| compound | system | theory | remark | ML thickness (top atom of uncoated substrate to top atom of film, leaving out H) [Å] |
|---|---|---|---|---|
| hexagonal 4H-SiC(0001) with one OH per top-layer Si | ordered monolayer of the aminosilane C10H17NSi (O-H* + R-SiMe2(NMe2) → O-SiMe2R* + HNMe2, R = phenyl), 3.05 molecules per nm², 2 per cell | rev-vdW-DF2 | this kind of calculation missed its lab check; on the hexagonally stacked one of this polytype's two terraces | 5.4 |
| bare Ta(110) substrate | ordered monolayer of the carboxylic acid C13H23F3O2 (R-COOH → RCOO* + ½ H2, R = 12,12,12-trifluorododecyl), 3.26 molecules per nm², 1 per cell | rev-vdW-DF2 | this kind of calculation missed its lab check; a carboxylate has bent over, and binds through its carbon too | 12.4 |
| adsorbate-free AlN(10-10) | ordered monolayer of the carboxylic acid C12H25NO2 (R-COOH → RCOO* + H*, R = 11-aminoundecyl, H* on a surface anion), 2.59 molecules per nm², 2 per cell | rev-vdW-DF2 | this kind of calculation missed its lab check | 9.4 |
| adsorbate-free RuAl(110) | ordered monolayer of the amine C12H27N (R-NH2 → RNH2*, R = dodecyl), 3.99 molecules per nm², 1 per cell | rev-vdW-DF2 | this kind of calculation missed its lab check; r2SCAN+rVV10's magnetism here may be an artefact | 12.3 |
| bare Ir(111) | ordered monolayer of the carboxylic acid C7H5F9O2 (R-COOH → RCOO* + ½ H2, R = 1H,1H,2H,2H-perfluorohexyl), 2.62 molecules per nm², 1 per cell | rev-vdW-DF2 | this kind of calculation missed its lab check | 8.5 |
| bare monoclinic ZrO2(-111) | ordered monolayer of the sulfonic acid C6H6O3S (R-SO3H → RSO3* + H*, R = phenyl, H* on a surface anion), 4.51 molecules per nm², 2 per cell | rev-vdW-DF2 | this kind of calculation missed its lab check | 6.1 |
| bare Cu(110) substrate | ordered monolayer of the carboxylic acid C7H6O2 (R-COOH → RCOO* + ½ H2, R = phenyl), 3.72 molecules per nm², 1 per cell | rev-vdW-DF2 | this kind of calculation missed its lab check | 6.4 |
| bare RuO2(110) | ordered monolayer of the sulfonic acid C8H18O3S (R-SO3H → RSO3* + H*, R = octyl, H* on a surface anion), 3.4 molecules per nm², 2 per cell | rev-vdW-DF2 | this kind of calculation missed its lab check; r2SCAN+rVV10's magnetism here may be an artefact; without spin, though the layer may be magnetic | 8.1 |
| bare Rh(111) substrate | ordered monolayer of the phosphonic acid C6H7O3P (R-PO(OH)2 → RPO3* + H2, R = phenyl), 4.02 molecules per nm², 2 per cell | rev-vdW-DF2 | this kind of calculation missed its lab check | 7.1 |
| bare Ni(111) substrate | ordered monolayer of the thiol C6HF5S (R-SH → RS* + ½ H2, R = pentafluorophenyl), 3.85 molecules per nm², 2 per cell | rev-vdW-DF2 | this kind of calculation missed its lab check | 7.3 |
| bare WC(0001), ending in W | ordered monolayer of the carboxylic acid C11H5F17O2 (R-COOH → RCOO* + ½ H2, R = 1H,1H,2H,2H-perfluorodecyl), 3.42 molecules per nm², 1 per cell | rev-vdW-DF2 | this kind of calculation missed its lab check; a carboxylate has bent over, and binds through its carbon too | 13.4 |
| pristine anatase TiO2(101) | ordered monolayer of the carboxylic acid C13H23F3O2 (R-COOH → RCOO* + H*, R = 12,12,12-trifluorododecyl, H* on a surface anion), 3.88 molecules per nm², 3 per cell | rev-vdW-DF2 | this kind of calculation missed its lab check; protons moved, so the layer isn't quite the equation's product | 13.6 |
| adsorbate-free GaN(10-10) | ordered monolayer of the thiol C4H10S (R-SH → RS* + H*, R = butyl, H* on a surface anion), 4.06 molecules per nm², 2 per cell | rev-vdW-DF2 | this kind of calculation missed its lab check | 5.6 |
| bare β-Ga2O3(010) | ordered monolayer of the sulfonic acid C4H10O3S (R-SO3H → RSO3* + H*, R = butyl, H* on a surface anion), 1.46 molecules per nm², 1 per cell | rev-vdW-DF2 | this kind of calculation missed its lab check | 3.6 |
| adsorbate-free NiAl(110) | ordered monolayer of the phosphonic acid C11H25O4P (R-PO(OH)2 → RPO3H* + ½ H2, R = 11-hydroxyundecyl), 4.33 molecules per nm², 1 per cell | rev-vdW-DF2 | this kind of calculation missed its lab check | 15.2 |
| bare W(110) substrate | ordered monolayer of the carboxylic acid C13H23F3O2 (R-COOH → RCOO* + ½ H2, R = 12,12,12-trifluorododecyl), 3.54 molecules per nm², 1 per cell | rev-vdW-DF2 | this kind of calculation missed its lab check; a carboxylate has bent over, and binds through its carbon too | 12.9 |
| bare tetragonal SrTiO3(001), TiO2-ended | ordered monolayer of the sulfonic acid C18H38O3S (R-SO3H → RSO3* + H*, R = octadecyl, H* on a surface anion), 4.95 molecules per nm², 3 per cell | rev-vdW-DF2 | this kind of calculation missed its lab check | 22.8 |
| bare Pt(111) substrate | ordered monolayer of the phosphonic acid C12H27O3P (R-PO(OH)2 → RPO3H* + ½ H2, R = dodecyl), 4.28 molecules per nm², 2 per cell | rev-vdW-DF2 | this kind of calculation missed its lab check | 14.4 |
| bare Ru(10-10) substrate | ordered monolayer of the thiol C4H10S (R-SH → RS* + ½ H2, R = butyl), 3.49 molecules per nm², 2 per cell | rev-vdW-DF2 | this kind of calculation missed its lab check | 4.5 |
| Ge(111), with one H on each top Ge atom | ordered monolayer of the alkyne C12H5F17 (Ge-H* + R-C≡CH → Ge-CH=CHR*, R = 1H,1H,2H,2H-perfluorodecyl), 2.41 molecules per nm², 1 per cell | rev-vdW-DF2 | this kind of calculation missed its lab check | 11.8 |
| bare Ag(111) | ordered monolayer of the alcohol C8H18O (R-OH → RO* + ½ H2, R = octyl), 4.63 molecules per nm², 1 per cell | rev-vdW-DF2 | this kind of calculation missed its lab check | 9.7 |
| bare Al(111) | ordered monolayer of the thiol C12H26S (R-SH → RS* + ½ H2, R = dodecyl), 3.63 molecules per nm², 1 per cell | rev-vdW-DF2 | this kind of calculation missed its lab check | 12.3 |
| bare TiN(100) | ordered monolayer of the phosphonic acid C6H6F9O3P (R-PO(OH)2 → RPO3H* + ½ H2, R = 1H,1H,2H,2H-perfluorohexyl), 3.74 molecules per nm², 2 per cell | rev-vdW-DF2 | this kind of calculation missed its lab check | 11.1 |